{"formula": "tetragonal MoFe3Al8(110)", "sg": "P4/mmm", "xc": "r²SCAN", "surface energy per unit area [J m-2]": 1.6}
{"formula": "Fe4Pt2CuGa", "sg": "I4/mmm", "case": "(100) surface", "xc": "r²SCAN", "surface energy per unit area [J m-2]": 2.0}
{"formula": "tetragonal ZrNbFe4Sn2(100)", "sg": "P4/mmm", "xc": "r2SCAN+rVV10", "surface energy per unit area [J m-2]": 1.9}
{"formula": "monoclinic NaAlTe2(100)", "sg": "C2/m", "xc": "r²SCAN", "surface energy per unit area [J m-2]": 0.1}
{"formula": "rhombohedral Pa2HfO7(10-11)", "sg": "R-3m", "xc": "r²SCAN", "surface energy per unit area [J m-2]": 1.0}
{"formula": "Hf11N12", "sg": "R-3m", "case": "(01-12) surface", "xc": "r²SCAN", "surface energy per unit area [J m-2]": 2.3}
{"formula": "tetragonal ScTi4Mn2(103)", "sg": "I4/mmm", "xc": "r²SCAN", "surface energy per unit area [J m-2]": 1.8}
{"formula": "cubic MoMn(210)", "sg": "Fd-3m", "xc": "r²SCAN", "surface energy per unit area [J m-2]": 2.5}